{"formula": "monoclinic BaPd₂As₂", "sg": "P2/m, No. 10", "case": "neutral Pd vacancy defect (VPd), simulation box of 30 atoms", "xc": "rSCAN", "N(E) within ~0.4 eV of E_F [states/eV per atom]": 0.346}
{"formula": "rhombohedral TiCo", "sg": "R3̄m, No. 166", "xc": "DFT-r2SCAN", "N(E) within ~0.4 eV of E_F [states/eV per atom]": 1.022}